[r2SCAN on HSE06 geometries] wurtzite aluminum nitride, Zr_Al-Si_Al complex, charge +1, spin 1/2, about C1 symmetry, nucleus: Al with 4 N at 1.88 to 1.90 Å, 3.28 Å from the atom with the most spin (remark: the isotropic part lacks core polarization): isotropic ²⁷Al HFCC = 9.22 MHz, axial part b of the aluminum-27 hyperfine interaction (A∥ = A_iso + 2b) = 1.05 MHz